Experiment gives BAs (zincblende, F-43m) a refractive index of 3.04 (at 908 nm).
Q: What does HSE06+BSE give for w-boron arsenide?
A: The refractive index at 589 nm with excitons is 3.300.

Task: estimate the HSE06+BSE result for ScZn2SbO6 (R3) (uniaxial strain ε = +3.6% along [0001]).
Answer: refractive index at 589 nm with excitons 2.066

Task: estimate the HSE06+BSE result for Cd2BiSbO6 (R-3).
Answer: refractive index at 589 nm with excitons 2.453

Measurements on AlN (wurtzite, P63mc) at ambient pressure find a refractive index of 2.2 (300 K).
Q: What does HSE06+BSE give for aluminum nitride (F-43m) (at p = 3 GPa)?
A: The refractive index at 589 nm with excitons is 2.256.